| Crystal | System | Functional | Remark | E_final − E_initial (relaxed slab + outgoing species at rest vs. untouched slab + free projectile) [eV] |
|---|---|---|---|---|
| clean Si(100) (p(2×2), buckled dimers) | one impact of a neutral 75 eV Ar atom, incidence along the surface normal, lateral distance 1.79 Å to an Si atom at the top and 0.84 Å to an Si atom 1.4 Å below the top, slab temperature 0 K | DFT (r2SCAN) | not checked against measurements; the slab is thin for this impact; not converged with the k-mesh; one trajectory, not a mean | 12.78 |